Calculated properties

calcite-type InBO₃ (space group R-3c)
functional: r2SCANh
E_f: -2.31 eV atom⁻¹